Crystal; Case; Method; Remark; Result
WI3(ads) → WI2(ads) + I(ads) on the W(110) surface; -; harmonic transition-state theory on r2SCAN+rVV10//rev-vdW-DF2; "the same calculation in rev-vdW-DF2 missed its lab check on barriers; a bond is so stretched that an adsorbate may be little more than its pieces"; "200 °C forward rate constant, log10(k/s⁻¹) 9.0; 300 °C forward rate constant, log10(k/s⁻¹) 9.6; 400 °C forward rate constant, log10(k/s⁻¹) 10.0; log10 of the backward rate constant in site⁻¹ s⁻¹ at 300 °C and unit coverages 5.4"
the reaction Ru(CH3)Cl3* → RuCl3* + CH3* on Al-terminated RuAl(100); -; harmonic transition-state theory on r2SCAN+rVV10//rev-vdW-DF2; "the same calculation in rev-vdW-DF2 missed its lab check on barriers; further bonds break past the saddle"; "200 °C forward rate constant, log10(k/s⁻¹) -1.3; 300 °C forward rate constant, log10(k/s⁻¹) 1.1; 400 °C forward rate constant, log10(k/s⁻¹) 2.9"
the reaction SiBr3I* → SiBr2I* + Br* on Si-terminated tetragonal MoSi2(112); -; harmonic transition-state theory on r2SCAN+rVV10//rev-vdW-DF2; "the same calculation in rev-vdW-DF2 missed its lab check on barriers; an adsorbate has partly split"; "200 °C forward rate constant, log10(k/s⁻¹) 10.8; 300 °C forward rate constant, log10(k/s⁻¹) 11.0; 400 °C forward rate constant, log10(k/s⁻¹) 11.2"
reaction Rh(acac)(CO)2* → Rh(CO)2* + acac* on Rh(111) precovered with 10.2 Si per nm²; 1.57 nm² cell, acac: acetylacetonate; harmonic transition-state theory on rev-vdW-DF2; "this method missed its lab check on clean surfaces' barriers; may be too fast, as any rise to the separated fragments isn't counted"; "200 °C forward rate constant, log10(k/s⁻¹) 10.6; 300 °C forward rate constant, log10(k/s⁻¹) 11.1; 400 °C forward rate constant, log10(k/s⁻¹) 11.5; log10 of the reaction probability per incident gas molecule at 300 °C 0.0"
decomposition of adsorbed Mo(NH3)Br2 to adsorbed MoBr2 and NH3 over the Mo/N-terminated (001) surface of β-Mo2N; -; harmonic transition-state theory on optB88-vdW//rev-vdW-DF2; the same calculation in rev-vdW-DF2 missed its lab check on barriers; "200 °C forward rate constant, log10(k/s⁻¹) 3.8; 300 °C forward rate constant, log10(k/s⁻¹) 5.5; 400 °C forward rate constant, log10(k/s⁻¹) 6.7"
reaction CH2CCHCCH* + O* → CHCCHCCH* + OH* on the Mo(110) surface; -; harmonic transition-state theory on RPBE//rev-vdW-DF2; -; "log10 of the forward rate constant in s⁻¹ at 200 °C, per site at unit coverages -0.6; log10 of the forward rate constant in s⁻¹ at 300 °C, per site at unit coverages 1.8; log10 of the forward rate constant in s⁻¹ at 400 °C, per site at unit coverages 3.5; log10 of the backward rate constant in site⁻¹ s⁻¹ at 300 °C and unit coverages 5.5"
the reaction Ru(C6H6)(chd)* → Ru(C6H6)* + chd* on Ru(0001) precovered with 5.0 O per nm²; 1.59 nm² cell, chd: 1,3-cyclohexadiene; harmonic transition-state theory on rev-vdW-DF2; "this method missed its lab check on clean surfaces' barriers; the path may rise further; only an estimate, as no saddle converged; may be too fast, as any rise to the separated fragments isn't counted"; "200 °C forward rate constant, log10(k/s⁻¹) 1.0; 300 °C forward rate constant, log10(k/s⁻¹) 2.9; 400 °C forward rate constant, log10(k/s⁻¹) 4.3"
Ta(HCl)(NH2)Cl3* → Ta(NH2)Cl3* + HCl* on the N-terminated ε-TaN(10-11) surface; -; harmonic transition-state theory on r2SCAN+rVV10//rev-vdW-DF2; "the same calculation in rev-vdW-DF2 missed its lab check on barriers; freeing the products takes more than this barrier; no saddle, and the path may rise further; a reactant or product has no intact minimum"; "200 °C forward rate constant, log10(k/s⁻¹) 12.3; 300 °C forward rate constant, log10(k/s⁻¹) 12.3; 400 °C forward rate constant, log10(k/s⁻¹) 12.3"
the reaction Zn(iPr-amd)* → Zn* + iPr-amd* on Co(0001); iPr-amd: N,N'-diisopropylacetamidinate; harmonic transition-state theory on optB88-vdW//rev-vdW-DF2; the same calculation in rev-vdW-DF2 missed its lab check on barriers; "200 °C forward rate constant, log10(k/s⁻¹) 7.6; 300 °C forward rate constant, log10(k/s⁻¹) 8.4; 400 °C forward rate constant, log10(k/s⁻¹) 8.9; log10 of the backward rate constant in site⁻¹ s⁻¹ at 300 °C and unit coverages 6.1"
reaction ScBr* → Sc* + Br* on Al/Sc-terminated Al3Sc(111) precovered with 13.8 Al per nm²; in-plane cell area 1.16 nm²; harmonic transition-state theory on optB88-vdW//rev-vdW-DF2; the same calculation in rev-vdW-DF2 missed its lab check on clean surfaces' barriers; "200 °C forward rate constant, log10(k/s⁻¹) -0.9; 300 °C forward rate constant, log10(k/s⁻¹) 1.4; 400 °C forward rate constant, log10(k/s⁻¹) 3.0; log10 of the backward rate constant in site⁻¹ s⁻¹ at 300 °C and unit coverages 11.4"
CH2OH(ads) → HCHO(ads) + H(ads) on the Ir(111) surface; -; harmonic transition-state theory on optB88-vdW//rev-vdW-DF2; the same calculation in rev-vdW-DF2 missed its lab check on barriers; "200 °C forward rate constant, log10(k/s⁻¹) 6.8; 300 °C forward rate constant, log10(k/s⁻¹) 7.8; 400 °C forward rate constant, log10(k/s⁻¹) 8.6; log10 of the backward rate constant in site⁻¹ s⁻¹ at 300 °C and unit coverages 7.1"
reaction Al(CH3CH(CH2)CH3)3Cl* + NiCl* → Al(CH3CH(CH2)CH3)2Cl* + Ni(CH3CH(CH2)CH3)Cl* on Al/Ni-terminated NiAl(110); -; harmonic transition-state theory on optB88-vdW//rev-vdW-DF2; "the same calculation in rev-vdW-DF2 missed its lab check on barriers; only an estimate, as no saddle converged"; "log10 of the forward rate constant in s⁻¹ at 200 °C, per site at unit coverages 10.2; log10 of the forward rate constant in s⁻¹ at 300 °C, per site at unit coverages 10.7; log10 of the forward rate constant in s⁻¹ at 400 °C, per site at unit coverages 11.1; log10 of the backward rate constant in site⁻¹ s⁻¹ at 300 °C and unit coverages 2.1"
CCN* → CN* + C* on Al/Co-terminated CoAl(110); -; harmonic transition-state theory on RPBE//rev-vdW-DF2; -; "200 °C forward rate constant, log10(k/s⁻¹) -1.9; 300 °C forward rate constant, log10(k/s⁻¹) 0.6; 400 °C forward rate constant, log10(k/s⁻¹) 2.4; log10 of the backward rate constant in site⁻¹ s⁻¹ at 300 °C and unit coverages -0.2"
surface dissociation step CH3CH2CH2C* + * → CH3CH2CHC* + H* on Al/Ir-terminated IrAl(110); -; harmonic transition-state theory on RPBE//rev-vdW-DF2; -; "200 °C forward rate constant, log10(k/s⁻¹) 3.5; 300 °C forward rate constant, log10(k/s⁻¹) 5.0; 400 °C forward rate constant, log10(k/s⁻¹) 6.1; log10 of the backward rate constant in site⁻¹ s⁻¹ at 300 °C and unit coverages 3.6"
reaction Ni(CH3N(CH3)CH2C(CH3)O)(dmap)* → Ni(dmap)* + CH3N(CH3)CH2C(CH3)O* on Ni/Si-terminated NiSi(111); dmap: 1-dimethylamino-2-propoxide; harmonic transition-state theory on RPBE//rev-vdW-DF2; "the saddle has no imaginary mode on a rigid slab; the surface itself rearranges; further bonds break past the saddle"; "200 °C forward rate constant, log10(k/s⁻¹) 12.5; 300 °C forward rate constant, log10(k/s⁻¹) 12.7; 400 °C forward rate constant, log10(k/s⁻¹) 12.9; log10 of the backward rate constant in site⁻¹ s⁻¹ at 300 °C and unit coverages -5.5"
reaction AlH2(Cp)* → AlH(Cp)* + H* on Al-terminated Al3Ti(110); -; harmonic transition-state theory on RPBE//rev-vdW-DF2; -; "200 °C forward rate constant, log10(k/s⁻¹) 9.1; 300 °C forward rate constant, log10(k/s⁻¹) 10.0; 400 °C forward rate constant, log10(k/s⁻¹) 10.5; log10 of the backward rate constant in site⁻¹ s⁻¹ at 300 °C and unit coverages 10.9; log10 of the reaction probability per incident gas molecule at 300 °C 0.0"
reaction tmm* → CH2C(CH)CH2* + H* on Si-terminated tetragonal WSi2(112); tmm: trimethylenemethane; harmonic transition-state theory on optB88-vdW//rev-vdW-DF2; the same calculation in rev-vdW-DF2 missed its lab check on barriers; "200 °C forward rate constant, log10(k/s⁻¹) -0.2; 300 °C forward rate constant, log10(k/s⁻¹) 2.1; 400 °C forward rate constant, log10(k/s⁻¹) 3.7; log10 of the backward rate constant in site⁻¹ s⁻¹ at 300 °C and unit coverages 3.4"
H atom transfer from adsorbed CHNH to the Si-terminated NbSi2(10-12) surface, leaving CNH*; -; harmonic transition-state theory on rev-vdW-DF2; this method missed its lab check on barriers; "200 °C forward rate constant, log10(k/s⁻¹) 3.7; 300 °C forward rate constant, log10(k/s⁻¹) 5.4; 400 °C forward rate constant, log10(k/s⁻¹) 6.6; log10 of the backward rate constant in site⁻¹ s⁻¹ at 300 °C and unit coverages 3.3"
the reaction SiHCl3* → SiCl3* + H* on Si-terminated C49-TiSi2(021) (axes a < c < b); -; harmonic transition-state theory on r2SCAN+rVV10//rev-vdW-DF2; the same calculation in rev-vdW-DF2 missed its lab check on barriers; "200 °C forward rate constant, log10(k/s⁻¹) 10.0; 300 °C forward rate constant, log10(k/s⁻¹) 10.3; 400 °C forward rate constant, log10(k/s⁻¹) 10.6; log10 of the backward rate constant in site⁻¹ s⁻¹ at 300 °C and unit coverages 1.6; log10 of the reaction probability per incident gas molecule at 300 °C -2.9"
the reaction Ru(C6H6)(chd)* → Ru(cyclo[CCHCHCHCHCH])(chd)* + H* on Ru/Si-terminated CsCl-type RuSi(110); chd: 1,3-cyclohexadiene; harmonic transition-state theory on rev-vdW-DF2; "this method missed its lab check on barriers; the barrier may be too low, as DFT didn't follow the whole path"; "200 °C forward rate constant, log10(k/s⁻¹) 8.1; 300 °C forward rate constant, log10(k/s⁻¹) 8.9; 400 °C forward rate constant, log10(k/s⁻¹) 9.4; log10 of the backward rate constant in site⁻¹ s⁻¹ at 300 °C and unit coverages -3.4; log10 of the reaction probability per incident gas molecule at 300 °C -1.7"
the reaction CH3CCCCH3* → CH3CCCCH2* + H* on Al/Rh-terminated RhAl(110); -; harmonic transition-state theory on RPBE//rev-vdW-DF2; -; "200 °C forward rate constant, log10(k/s⁻¹) 4.2; 300 °C forward rate constant, log10(k/s⁻¹) 5.7; 400 °C forward rate constant, log10(k/s⁻¹) 6.7; log10 of the backward rate constant in site⁻¹ s⁻¹ at 300 °C and unit coverages 3.6"
reaction AlH2(dmap)* → AlH2* + dmap* on Cu(111); dmap: 1-dimethylamino-2-propoxide; harmonic transition-state theory on RPBE//rev-vdW-DF2; "only an estimate, as no saddle converged; further bonds break past the saddle"; "200 °C forward rate constant, log10(k/s⁻¹) -9.8; 300 °C forward rate constant, log10(k/s⁻¹) -5.9; 400 °C forward rate constant, log10(k/s⁻¹) -3.1; log10 of the backward rate constant in site⁻¹ s⁻¹ at 300 °C and unit coverages 11.2; log10 of the reaction probability per incident gas molecule at 300 °C -19.0"
H atom transfer from adsorbed SiHCl to the Si-terminated CoSi2(111) surface, leaving SiCl*; -; harmonic transition-state theory on rev-vdW-DF2; this method missed its lab check on barriers; "200 °C forward rate constant, log10(k/s⁻¹) 4.6; 300 °C forward rate constant, log10(k/s⁻¹) 6.2; 400 °C forward rate constant, log10(k/s⁻¹) 7.2; log10 of the backward rate constant in site⁻¹ s⁻¹ at 300 °C and unit coverages 5.2"
reaction Ni(CH3CH(CH2)NCHCHNCH(CH3)CH3)(iPr-dad)* → Ni(iPr-dad)* + CH3CH(CH2)NCHCHNCH(CH3)CH3* on Ni-terminated δ-Ni2Si(100) (axes b < a < c); iPr-dad: 1,4-diisopropyl-1,4-diazabutadiene; harmonic transition-state theory on optB88-vdW//rev-vdW-DF2; "the same calculation in rev-vdW-DF2 missed its lab check on barriers; the barrier may be too low, as DFT didn't follow the whole path"; "200 °C forward rate constant, log10(k/s⁻¹) 10.3; 300 °C forward rate constant, log10(k/s⁻¹) 10.9; 400 °C forward rate constant, log10(k/s⁻¹) 11.4; log10 of the backward rate constant in site⁻¹ s⁻¹ at 300 °C and unit coverages 5.3"